Calculated properties

aqueous conversion of [Ca(NH2OH)(OH)(H2O)6]⁺ (dodecahedral, singlet, ligand bound by 1 amine N, protonated at O on N) to [Ca(NH2OH)(OH)(H2O)4]⁺ (octahedral, singlet, ligand bound by 1 amine N, protonated at O on N), balanced by liquid water; ligand, in any protonation state: hydroxylamine by LC-ωPBE-D3(BJ)/SMD//B3LYP-D4 with no outer waters (remark: not checked against measurements) → ΔG°(25 °C) -18.6 kJ mol⁻¹
the aqueous conversion of [VO(C6H5O2)2(H2O)2]⁺ (distorted octahedral, singlet, ligand bound by 2 phenolic O and 1 phenolic OH, protonated at coordinated phenolic O and phenolic O) to [VO(C6H5O2)(C6H6O2)(OH)(H2O)2]⁺ (octahedral, singlet, ligand bound by 1 phenolic O and 1 phenolic OH, protonated at coordinated phenolic O and phenolic O ×2), balanced by liquid water; ligand, in any protonation state: catecholate by r2SCAN-D4/SMD//B3LYP-D4 with no outer waters (remark: not checked against measurements) → ΔG°(25 °C) 37.3 kJ mol⁻¹
aqueous conversion of [WO2(C7H4O3)(OH)2]²⁻ (distorted octahedral, singlet, ligand bound by 1 carboxyl O and 1 phenolic O) to [WO3(C7H4O3)]²⁻ (trigonal bipyramidal, singlet, ligand bound by 1 carboxyl O and 1 phenolic O), balanced by liquid water; ligand, in any protonation state: salicylate by LC-ωPBE-D3(BJ)/SMD//B3LYP-D4 with no outer waters (remark: not checked against measurements) → ΔG°(25 °C) 5.3 kJ mol⁻¹
the aqueous conversion of [Ba(C2H5O7P2)(H2O)6]⁻ (distorted dodecahedral, singlet, ligand bound by 2 phosphoryl O, protonated at alcohol O and phosphoryl O) to [Ba(C2H5O7P2)(H2O)7]⁻ (capped square antiprismatic, singlet, ligand bound by 2 phosphoryl O, protonated at alcohol O and phosphoryl O), balanced by liquid water; ligand, in any protonation state: 1-hydroxyethane-1,1-diphosphonate by LC-ωPBE-D3(BJ)/SMD//B3LYP-D4 with no outer waters (remark: not checked against measurements) → ΔG°(25 °C) 17.2 kJ mol⁻¹
the aqueous conversion of [Ce(H2PO2)(H2O)7]²⁺ (dodecahedral, doublet, ligand bound by 1 O) to [Ce(H2PO2)(H2O)6]²⁺ (pentagonal bipyramidal, doublet, ligand bound by 1 O), balanced by liquid water; ligand, in any protonation state: hypophosphite by ωB97M-V/SMD//B3LYP-D4 with no outer waters (remark: not checked against measurements) → ΔG°(25 °C) 12.0 kJ mol⁻¹
aqueous conversion of [Zr(C2H3O2)2(H2O)4]²⁺ (dodecahedral, singlet, ligand bound by 4 carboxyl O) to [Zr(C2H3O2)2(H2O)6]²⁺ (dodecahedral, singlet, ligand bound by 2 carboxyl O), balanced by liquid water; ligand, in any protonation state: acetate by r2SCAN-D4/SMD//B3LYP-D4 with no outer waters (remark: not checked against measurements) → ΔG°(25 °C) 18.2 kJ mol⁻¹
aqueous conversion of [WOCl(OH)4]²⁻ (octahedral, doublet) to [WO2Cl(OH)2]²⁻ (trigonal bipyramidal, doublet), stoichiometry completed with H₂O(l) by r2SCAN-D4/SMD//B3LYP-D4 with no outer waters (remark: not checked against measurements) → ΔG°(25 °C) 12.2 kJ mol⁻¹
aqueous conversion of [Pd(C2H6NO)(H2O)2]⁺ (square planar, singlet, ligand bound by 1 alcohol O and 1 amine N) to [Pd(C2H7NO)(OH)(H2O)]⁺ (square planar, singlet, ligand bound by 1 alcohol OH and 1 amine N, protonated at coordinated alcohol O), balanced by liquid water; ligand, in any protonation state: ethanolamine by ωB97M-V/SMD//B3LYP-D4 with no outer waters (remark: not checked against measurements) → ΔG°(25 °C) 5.6 kJ mol⁻¹
aqueous conversion of [NbO(C2H4NO2)(C2H5NO2)(OH)2] (distorted octahedral, singlet, ligand bound by 1 amine N and 2 carboxyl O, protonated at amine N) to [NbO(C2H4NO2)2(OH)] (octahedral, singlet, ligand bound by 2 amine N and 2 carboxyl O), balanced by liquid water; ligand, in any protonation state: glycinate by LC-ωPBE-D3(BJ)/SMD//B3LYP-D4 with no outer waters (remark: not checked against measurements) → ΔG°(25 °C) 4.4 kJ mol⁻¹
the aqueous conversion of [Zr(H3SiO4)2(OH)3(H2O)]⁻ (distorted octahedral, singlet, ligand bound by 2 O, protonated at O ×6) to [Zr(H3SiO4)2(OH)3(H2O)]⁻ (octahedral, singlet, ligand bound by 2 O, protonated at O ×6), ligand, in any protonation state: silicate by LC-ωPBE-D3(BJ)/SMD//B3LYP-D4 with no outer waters (remark: not checked against measurements) → ΔG°(25 °C) -8.8 kJ mol⁻¹
the aqueous conversion of [Ce(C3H2O4)2(H2O)4]⁻ (square antiprismatic, doublet, ligand bound by 4 carboxyl O) to [Ce(C3H2O4)2(H2O)4]⁻ (capped octahedral, doublet, ligand bound by 3 carboxyl O), ligand, in any protonation state: malonate by ωB97M-V/SMD//B3LYP-D4 with no outer waters (remark: not checked against measurements) → ΔG°(25 °C) 18.1 kJ mol⁻¹
the aqueous conversion of [Hf(C2O4)2(OH)2(H2O)]²⁻ (pentagonal bipyramidal, singlet, ligand bound by 4 carboxyl O) to [Hf(C2O4)2(OH)2]²⁻ (octahedral, singlet, ligand bound by 4 carboxyl O), balanced by liquid water; ligand, in any protonation state: oxalate by PBE0-D3(BJ)/SMD//B3LYP-D4 with no outer waters (remark: not checked against measurements) → ΔG°(25 °C) -10.0 kJ mol⁻¹
aqueous conversion of [Y(C4H3O6)(H2O)6] (capped square antiprismatic, singlet, ligand bound by 1 alcohol O and 2 carboxyl O, protonated at alcohol O) to [Y(C4H3O6)(H2O)5] (dodecahedral, singlet, ligand bound by 1 alcohol O and 2 carboxyl O, protonated at alcohol O), balanced by liquid water; ligand, in any protonation state: L-tartrate by r2SCAN-D4/SMD//B3LYP-D4 with no outer waters (remark: not checked against measurements) → ΔG°(25 °C) -7.5 kJ mol⁻¹
aqueous conversion of [Hf(C7H4O3)(H2O)6]²⁺ (square antiprismatic, singlet, ligand bound by 1 carboxyl O and 1 phenolic O) to [Hf(C7H5O3)(OH)(H2O)5]²⁺ (dodecahedral, singlet, ligand bound by 2 carboxyl O, protonated at phenolic O), balanced by liquid water; ligand, in any protonation state: salicylate by PBE0-D3(BJ)/SMD//B3LYP-D4 with no outer waters (remark: not checked against measurements) → ΔG°(25 °C) -0.8 kJ mol⁻¹
the aqueous conversion of [TiCl2(OH)3(H2O)]²⁻ (octahedral, doublet) to [TiCl2(OH)3]²⁻ (trigonal bipyramidal, doublet), balanced by liquid water by ωB97M-V/SMD//B3LYP-D4 with 12 explicit outer waters and a learned potential's vibrations (remark: not checked against measurements; unsure by about 10 kJ/mol) → ΔG°(25 °C) 15.0 kJ mol⁻¹
aqueous conversion of [Hf(C3H2O4)(OH)(H2O)5]⁺ (square antiprismatic, singlet, ligand bound by 2 carboxyl O) to [Hf(C3H2O4)(OH)(H2O)3]⁺ (octahedral, singlet, ligand bound by 2 carboxyl O), balanced by liquid water; ligand, in any protonation state: malonate by PBE0-D3(BJ)/SMD//B3LYP-D4 with no outer waters (remark: not checked against measurements) → ΔG°(25 °C) -23.5 kJ mol⁻¹